Calculated properties

| compound | space group | functional | mean Bader charge (Ca) [e] | mean Bader charge (C) [e] | mean Bader charge (N) [e] | mean Bader charge (H) [e] | mean Bader charge (Cl) [e] |
|---|---|---|---|---|---|---|---|
| CH6CaCl3N3 | Pnma, No. 62 | r2SCAN+rVV10 | 1.58 | 1.87 | -1.31 | 0.48 | -0.80 |